Crystal	Space group	Method	Result
EuTl2	P63/mmc	r²SCAN	maximum local magnetic moment 6.95 Bohr magnetons; net magnetization 0.00 T; absolute DOS spin polarization at EF 0.0 %; lowest energy among non-FM spin configurations, referenced to FM -4 meV per magnetic atom
Ba2MnF6	I4/mmm	HSE	cell volume per atom 16.1 A^3/atom
NaCuZnTe2	P3m1	GGA-PBE	net magnetization 0.00 Bohr magnetons per atom
LiNiCrF6	P42nm	a test of r²SCAN+U's magnetic order (no splitting calculated)	mean AM spin splitting at the HSE06 level 0.000 eV